{"compound": "wurtzite GaN", "space_group": "P63mc", "system": "Mn on Ga's site next to Sc on Ga's site, charge 0, spin 2, about Cs symmetry, nucleus: Mn with 4 N at 1.92 to 2.04 Å, part of the defect and with the most spin", "method": "DD-PBE0 on HSE06 geometries", "remark": "not checked against measurements", "quadrupole coupling eQVzz/h of ⁵⁵Mn [MHz]": 56.0}